{"formula": "amorphous InGaZnO4 generated with a cooling rate of 3 K/ps", "case": "Ga atom (bonded to 4 O; 3.61 Å from the defect) at interstitial H (charge +1; as a hydroxyl; nearest metals Zn at 2.4 Å, Zn at 2.5 Å, In at 2.6 Å, Ga at 2.9 Å and In at 3.0 Å)", "xc": "r²SCAN", "remark": "such values missed their lab check; a learned potential made the glass; includes a lasting rearrangement of the glass", "NQCC C_Q for Ga-71 [MHz]": 17.9, "asymmetry parameter η of the electric field gradient tensor": 0.48}